* tetragonal ruthenium sesquisilicide(112) slab: r²SCAN specific surface energy 2.1 J/m^2
* Ti2Si(321) slab (I4/mcm, #140): r²SCAN specific surface energy 2.5 J/m^2
* phosphorus(111) slab (C2/m, #12): r2SCAN+rVV10 specific surface energy 0.1 J/m^2
* Ga(SH)S (Pna21), (110) surface: r²SCAN specific surface energy 0.3 J/m^2
* TaVNi(011) slab (Amm2, #38), NSP calculation: r²SCAN specific surface energy 2.9 J/m^2
* LaNiGa (P21/c), (011) surface, no spin: r²SCAN specific surface energy 1.2 J/m^2
* NiRh3Zn4 (P4/mmm), (104) surface, no spin: r²SCAN specific surface energy 1.9 J/m^2
* HfSe2S (P21/m), (10-2) surface: r²SCAN specific surface energy 0.1 J/m^2
* CaFe4Al8 (I4/mmm), (100) surface: r²SCAN specific surface energy 1.5 J/m^2
* farringtonite Mg3(PO4)2 (P21/c), (13-1) surface: r²SCAN specific surface energy 1.0 J/m^2
* ordered Ga0.25Al0.75N(010) slab (Pm, #6): r²SCAN specific surface energy 2.4 J/m^2
* La2AgAuCd(010) slab (Cmmm, #65): r²SCAN specific surface energy 0.9 J/m^2